PBE+U gives Eu₂Fe₁₇C₃ [R3̄m] a volume of 12.5 Å³/atom. Stillinger-Weber (force field) gives HgZnSe₂ [P3m1] (ordered, space group P3m1, 38% unlike pairs) a volume of 25.3 Å³/atom. PBEsol gives Eu2SeTe [P4/mmm] a volume of 29.6 Å³/atom. PBE gives Si₂CGe [P3m1] (uniaxial strain ε = -1.5% along [0001]) a volume of 15.4 Å³/atom.